When Ca₂Pd₄Al₃ (space group Cmce, no. 64) is calculated with r2SCAN, the width of hyperbolic range is 0.00 eV and the mean interband ε2 from 800 to 2500 nm is 48. We ran r2SCAN on Na2ZnTiO4 (space group I-4) and found that its nearest neighbours (Ti–O) is 1.82 Å, its nearest neighbours (Zn–O) is 1.96 Å and its nearest neighbours (Na–O) is 2.29 Å. When Ca2NiPt3As4 (space group P-4m2) is calculated with r2SCAN, the states at Fermi level with spin-orbit coupling is 0.52 per eV per atom. We ran r2SCAN on Ba2Pt6InSi (space group C2/m) and found that its mean interband ε2 from 800 to 2500 nm is 26.